Simulation summary

## CdTe, -1.5% biaxial strain in the (110) plane
GGA-PBEsol results
bulk modulus K: 45 GPa
experimental value: unstrained CdTe (cubic, F-43m): bulk modulus = 42.4 GPa (298 K)

## Co2ScSi2 (#139)
PET-OMAD-S (machine-learned potential) results
bulk modulus K: 162 GPa

## 4H-Au
PET-OMAD-S (machine-learned potential) results
bulk modulus K: 162 GPa
experimental value: Au (fcc, Fm-3m): bulk modulus = 180 GPa

## Al2CuIr (#123)
PET-OMAD-S (machine-learned potential) results
bulk modulus K: 169 GPa

## ordered Hf0.5Zr0.5N (#123)
GGA-PBEsol results
bulk modulus K: 277 GPa

## NbTaC (#156)
r²SCAN results
bulk modulus K: 252 GPa

## ordered Zn0.75Cd0.25Se (#8)
GGA-PBEsol results
bulk modulus K: 61 GPa

## RbO (P63/mmc)
GGA-PBEsol results
bulk modulus K: 28 GPa

## NbSiC2 (#115)
GGA-PBEsol results
bulk modulus K: 198 GPa

## cubic BaCl2 (Fm-3m)
LDA results
bulk modulus K: 39 GPa
experimental value: BaCl2 (Pnma): bulk modulus = 47.2 GPa

## Ga3Ag2 (#164)
PET-OMat-S (machine-learned potential) results
bulk modulus K: 65 GPa

## half-Heusler NiMgSb
GGA-PBEsol results
bulk modulus K: 93 GPa

## InB3N4 (#215)
PET-OMat-S (machine-learned potential) results
bulk modulus K: 254 GPa

## AlB2-type YB2
PET-OMAD-S (machine-learned potential) results
bulk modulus K: 154 GPa

## TaW2Mo (F-43m)
GGA-PBEsol results
bulk modulus K: 285 GPa

## Mg2Si (Fm-3m), +3% uniaxial strain along [111]
GGA-PBEsol results
bulk modulus K: 52 GPa
experimental value: unstrained Mg2Si (Fm-3m): bulk modulus = 55 GPa

## NaCl
GGA-PBE results
bulk modulus K: 24 GPa
experimental value: bulk modulus = 25.3 GPa (300 K, adiabatic)

## TiMoCu2 (Pmmm)
r²SCAN results
bulk modulus K: 174 GPa

## ScLiS2 (#166)
GGA-PBEsol results
bulk modulus K: 60 GPa

## NbTiN2 (#187)
GGA-PBEsol results
bulk modulus K: 304 GPa

## InCuAu2 (#187)
PET-OMAD-S (machine-learned potential) results
bulk modulus K: 119 GPa

## body-centered cubic V
GGA-PBEsol results
bulk modulus K: 197 GPa
experimental value: bulk modulus = 158 GPa

## TiTaW2 (P4/mmm)
GGA-PBEsol results
bulk modulus K: 233 GPa

## ScIn2N3 (#164)
PET-OMAD-S (machine-learned potential) results
bulk modulus K: 177 GPa